C diffusion along the Σ9 (114)[1-10] symmetric tilt grain boundary in fcc Cu
functional: r²SCAN
remark: this method missed its lab check
interstitial C migration energy along [1-10]: 0.77 eV
interstitial C migration energy along [22-1]: 1.41 eV